First-principles data

According to PBEsol on HSE06 geometries, Si on Hf's site next to interstitial H in HfSiO4 (space group I41/amd) (charge +2, spin 1/2, about C1 symmetry, nucleus: Si with 4 O at 1.58 to 1.67 Å, 1.67 Å from the atom with the most spin) (remark: the isotropic part lacks core polarization) has an isotropic ²⁹Si hyperfine parameter A_iso of 22.2 MHz and an axial component b of the ²⁹Si hyperfine tensor (A∥ = a + 2b) of -0.46 MHz.

According to PBEsol on HSE06 geometries, Au on Si's site next to In on Si's site in diamond cubic Si (space group Fd-3m) (charge 0, spin 1, about C3v symmetry, nucleus: Si with 3 Si at 2.34 to 2.36 Å and 1 Au at 2.40 Å, 2.4 Å from the atom with the most spin, mean of 3 alike) (remark: the ground state is unsure; the isotropic part lacks core polarization) has an isotropic ²⁹Si hyperfine parameter A_iso of -27.8 MHz and an axial component b of the ²⁹Si hyperfine tensor (A∥ = a + 2b) of -11.0 MHz.

At the r2SCAN on HSE06 geometries level, the Li-Si pair (LiGa–SiGa) in β-Ga2O3 (space group C2/m) (charge +1, spin 1, on the Ga site with 4 O at a mean 1.84 Å and the Ga site with 4 O at a mean 1.84 Å, about C1 symmetry, nucleus: Si with 4 O at 1.61 to 1.67 Å, part of the defect, 3.52 Å from the atom with the most spin) (remark: the isotropic part lacks core polarization) shows an isotropic ²⁹Si hyperfine parameter A_iso of 0.18 MHz and an axial component b of the ²⁹Si hyperfine tensor (A∥ = a + 2b) of -0.18 MHz.

According to PBEsol on HSE06 geometries, the Ga-Mg pair (GaSi–MgSi) in 4H-SiC (4H polytype, charge -1, spin 1, on the hexagonal site of Si and the quasi-cubic site of Si, about C1 symmetry, nucleus: Si with 4 C at 1.85 to 1.89 Å, 5.02 Å from the atom with the most spin) (remark: the ground state is unsure; the isotropic part lacks core polarization) has an isotropic ²⁹Si hyperfine parameter A_iso of 8.00 MHz and an axial component b of the ²⁹Si hyperfine tensor (A∥ = a + 2b) of 0.04 MHz.

At the DD-PBE0 on HSE06 geometries level, N on O's site next to N on O's site in ZrSiO4 (space group I41/amd) (charge +1, spin 1/2, about C1 symmetry, nucleus: Si with 3 O at 1.60 to 1.61 Å and 1 N at 1.78 Å, 1.78 Å from the atom with the most spin) (remark: a lower, rearranged state exists; the isotropic part lacks core polarization) shows an isotropic ²⁹Si hyperfine parameter A_iso of 21.2 MHz and an axial component b of the ²⁹Si hyperfine tensor (A∥ = a + 2b) of -0.61 MHz.

At the r2SCAN on HSE06 geometries level, Ga on Si's site next to a vacancy of Si in zinc-blende SiGe (space group F-43m) (an ordered alloy, charge 0, spin 1/2, about C1 symmetry, nucleus: Si with 4 Ge at 2.39 to 2.43 Å, 5.95 Å from the atom with the most spin) (remark: the isotropic part lacks core polarization) shows an isotropic ²⁹Si hyperfine parameter A_iso of -28.8 MHz and an axial component b of the ²⁹Si hyperfine tensor (A∥ = a + 2b) of -5.14 MHz.

At the r2SCAN on HSE06 geometries level, a Cd substitutional on Si (CdSi) in quartz (SiO2) (space group P3221) (charge +2, spin 2, about C2 symmetry, nucleus: Si with 4 O at 1.60 to 1.63 Å, 3.59 Å from the atom with the most spin, mean of 2 alike) (remark: a lower, rearranged state exists; the ground state is unsure; the isotropic part lacks core polarization) shows an isotropic ²⁹Si hyperfine parameter A_iso of 1.25 MHz and an axial component b of the ²⁹Si hyperfine tensor (A∥ = a + 2b) of -0.12 MHz.

According to HSE06, the Al-P pair (AlSi–PSi) in sinoite (Si2N2O) (charge -1, spin 1/2, about C1 symmetry, nucleus: Si with 1 O at 1.62 Å and 3 N at 1.70 to 1.72 Å, 3.03 Å from the atom with the most spin) (remark: this charge is never the stable one; the isotropic part lacks core polarization) has an isotropic ²⁹Si hyperfine parameter A_iso of 7.70 MHz and an axial component b of the ²⁹Si hyperfine tensor (A∥ = a + 2b) of -1.53 MHz.

According to r2SCAN on HSE06 geometries, B on Si's site next to Ti on Si's site in β-Si3N4 (space group P63/m) (charge 0, spin 1/2, about Cs symmetry, nucleus: Si with 4 N at 1.73 to 1.74 Å, 3.36 Å from the atom with the most spin, mean of 2 alike) (remark: the isotropic part lacks core polarization) has an isotropic ²⁹Si hyperfine parameter A_iso of 4.27 MHz and an axial component b of the ²⁹Si hyperfine tensor (A∥ = a + 2b) of -0.43 MHz.

At the DD-PBE0 on HSE06 geometries level, Si on Zr's site next to Y on Zr's site in monoclinic ZrO2 (space group P21/c) (charge 0, spin 1/2, about C1 symmetry, nucleus: Si with 4 O at 1.63 to 1.69 Å, part of the defect, 3.23 Å from the atom with the most spin) (remark: a lower, rearranged state exists; the isotropic part lacks core polarization) shows an isotropic ²⁹Si hyperfine parameter A_iso of 0.75 MHz and an axial component b of the ²⁹Si hyperfine tensor (A∥ = a + 2b) of -0.28 MHz.

According to PBEsol on HSE06 geometries, the Si-vacancy pair (SiGa–VGa) in GaP (charge -1, spin 1/2, about C1 symmetry, nucleus: Si with 4 P at 2.22 to 2.30 Å, part of the defect, 4.54 Å from the atom with the most spin) (remark: the isotropic part lacks core polarization) has an isotropic ²⁹Si hyperfine parameter A_iso of 1.74 MHz and an axial component b of the ²⁹Si hyperfine tensor (A∥ = a + 2b) of -0.15 MHz.

According to PBEsol on HSE06 geometries, the Si-Si pair (SiY–SiY) in bixbyite Y2O3 (charge +1, spin 1/2, on the Y site with 6 O at a mean 2.28 Å and the Y site with 6 O at a mean 2.28 Å, about C1 symmetry, nucleus: Si with 4 O at 1.65 to 1.70 Å, part of the defect, 3.63 Å from the atom with the most spin) (remark: this charge is never the stable one; the isotropic part lacks core polarization) has an isotropic ²⁹Si hyperfine parameter A_iso of -4.89 MHz and an axial component b of the ²⁹Si hyperfine tensor (A∥ = a + 2b) of -0.17 MHz.